DFT results

Compound, System, Method, Remark, ΔE‡ relative to the separated reactants [eV], Activation barrier from the adsorbed state [eV]
amorphous SiO2 with 4.1 OH/nm², "reaction O-H* + TiCl4 → O-TiCl3* + HCl at a full inhibitor layer of bis(dimethylamino)dimethylsilane (bound by SiMe2(NMe2)2 + H* → SiC4H12N* + C2H7N; 2.1 per nm²), less one molecule per cell,, 1.45 nm² supercell", HSE06-D3(BJ)//r2SCAN+rVV10, not checked against measurements; a higher saddle may lie on the way; an unconfirmed saddle; one patch of a glass that a learned potential made; the reference layer relaxed to a lower form; the slab has a lower form, -0.01, 0.57